According to r2SCAN, a (01-13)-oriented surface of Rb3Au3Zn4 in P-3m1, No. 164 has a work function φ of 3.0 eV. At the r2SCANh level, LiTiOF3 in P21, No. 4 shows a net magnetic moment μ of 0.0 μ_B/atom. At the r2SCAN level, a (31-1)-oriented surface of CoMn3N4 in C2/m, No. 12 shows a γ_surf of 1.0 J/m^2. At the r2SCAN level, LiNbB4 in P6/mmm, No. 191 shows a G of 121 GPa and a Young's modulus of 287 GPa. According to r2SCAN, ZrNb7 in P4/mmm, No. 123 has a bulk modulus B of 158 GPa. At the r2SCAN+rVV10 level, Cs2Te3 in Cmc21 shows a bulk modulus B of 14 GPa. According to r2SCAN, a (10-10)-oriented surface of HfTaCN in P-3m1, No. 164 has a γ_surf of 2.3 J/m^2. At the r2SCAN level, Ag2InAlTe4 in Pmn21 shows a bulk modulus B of 43 GPa.